Task: estimate the r²SCAN+rVV10 result for BaCa3Ni (Pmn21).
Answer: Fermi-level DOS projected onto Ba 5d orbitals (per eV per Ba atom) 1.10, Fermi-level DOS projected onto Ca 3d orbitals (per eV per Ca atom) 0.36 and Fermi-level DOS projected onto Ni 3d orbitals (per eV per Ni atom) 0.12

Task: estimate the r²SCAN result for fcc Li.
Answer: CIELAB lightness L* 99, a* (CIELAB colour) -1, CIELAB b* (+ yellow, − blue) 2 and C* 2

Task: estimate the r²SCAN result for Mg$_4$PdAgAu$_2$ (R-3m).
Answer: average interband ε₂ between 800 and 2500 nm 26

Q: What does r²SCAN shifted to the HSE06 gap give for Ag$_2$PbF$_4$ (I4$_1$/amd)?
A: The n(0) is 1.82, the high-frequency relative permittivity is 3.33, the refractive index at 589 nm is 1.86, the birefringence Δn at long wavelengths is 0.037, the birefringence value (Δn) at λ = 589 nm is 0.046 and the ν$_d$ is 28.

Task: estimate the r²SCAN+rVV10 result for CaAg$_3$Cl$_6$ (P-1).
Answer: nearest-neighbour bond length d(Ag–Cl) 2.52 Å and nearest-neighbour bond length d(Ca–Cl) 2.70 Å

Q: What does r²SCAN give for Ba$_2$Mg$_6$PdGa (R-3m)?
A: The volume per atom is 28.2 Å³ per atom.

Q: What does r²SCAN+U give for o-LiMnO$_2$?
A: The elastic constant C$_{44}$ is 72.0 GPa, the elastic constant C$_{55}$ is 58.6 GPa and the elastic constant C$_{66}$ is 78.2 GPa.

Task: estimate the r²SCAN result for Co$_2$C (Pnnm).
Answer: absorptive part of the interband relative permittivity at 0.5 eV 52, absorptive part of the interband relative permittivity at 0.75 eV 48, absorptive part of the interband relative permittivity at 1 eV 35, absorptive part of the interband relative permittivity at 1.25 eV 30, absorptive part of the interband relative permittivity at 1.5 eV 27 and absorptive part of the interband relative permittivity at 2 eV 18

Task: estimate the r²SCAN result for Mg$_2$Ru$_2$Ge (P4/mbm).
Answer: average Mg Bader charge 1.57 e, average Ru Bader charge -1.44 e and average Ge Bader charge -0.26 e

Q: What does r²SCAN give for RhGa$_2$Sn (Cmcm)?
A: The ΔE$_f$ is -0.33 eV per atom.

Task: estimate the HSE06 result for KRaVS$_4$ (P2$_1$/m).
Answer: computed E$_g$^dir 2.59 eV, computed band gap in the presence of spin-orbit coupling 2.53 eV and computed lowest direct energy gap with spin–orbit effects 2.59 eV

Q: What does r²SCAN give for Ta$_4$Nb$_5$Au (P4/mmm)?
A: The volume per atom is 18.0 Å³ per atom.

Task: estimate the r²SCAN+rVV10 result for KLiRuBr$_6$ (P312).
Answer: energy offset ΔE to the next same-spin valence band 0.43 eV

Q: What does r²SCAN give for YAuZn$_2$ (Cmcm)?
A: The absorptive part of the interband relative permittivity at 0.5 eV is 67, the absorptive part of the interband relative permittivity at 0.75 eV is 37, the absorptive part of the interband relative permittivity at 1 eV is 30, the absorptive part of the interband relative permittivity at 1.25 eV is 25, the absorptive part of the interband relative permittivity at 1.5 eV is 19 and the absorptive part of the interband relative permittivity at 2 eV is 14.

Q: What does r²SCAN+rVV10 give for MgHgSe2 (I-42d)?
A: The effective mass of holes in the a–b plane is 1.0 m_0 and the c-axis hole effective mass is 0.98 m_0.

Q: What does HSE06 give for Yb-124 (Ba$_2$YbCu$_4$O$_8$)?
A: The computed energy band gap is 0.12 eV.

Task: estimate the r²SCAN result for V$_{12}$PdGe$_3$ (Pmmm).
Answer: mass density 7.25 g/cc

Q: What does r²SCAN+rVV10 shifted to the HSE06 gap give for Rb$_4$OI$_2$ (I4/mmm)?
A: The refractive index perpendicular to the c axis at 589 nm is 1.75 and the refractive index along the c axis at 589 nm is 1.77.

Q: What does r²SCAN give for La$_4$MgZn$_2$Al (R-3m)?
A: The real part of the dielectric function at 633 nm is -3.8 and the imaginary part of the relative permittivity at 633 nm is 23.

Task: estimate the r²SCAN result for HfNiRuAl (F-43m).
Answer: C$_{abs}$/V of a small sphere in water (400–700 nm) 12 μm²/μm³ and C$_{abs}$/V of a small sphere in water (700–1350 nm) 7.3 μm²/μm³

Task: estimate the r²SCAN+U result for Li$_4$NiWO$_6$ (C2).
Answer: Ni atomic magnetic moment μ(Ni) 1.67 Bohr magnetons

Task: estimate the r²SCAN result for Nb2Mo2C3 (C2/m).
Answer: elastic constant C$_{46}$ -14.9 GPa

Q: What does r²SCAN give for Na$_2$MgO$_2$ (P2$_1$/c)?
A: The EFG tensor eigenvalue V$_{zz}$ for Mg is 1.90 ×10²¹ V/m², the η$_Q$(Mg) is 0.68, the magnitude of C$_Q$(Mg) is 9.14 MHz and the highest NQR transition frequency for Mg is 2.55 MHz.

Q: What does r²SCAN+U give for CaYCr2O8 (F222)?
A: The bulk modulus divided by modulus of rigidity is 2.66, the compressional wave velocity is 6.67 km s⁻¹, the shear sound velocity is 3.34 km s⁻¹, the average acoustic velocity is 3.75 km s⁻¹, the Debye characteristic temperature is 471 K and the minimal lattice thermal conductivity (k$_{min}$) is 1.3 W/m-K.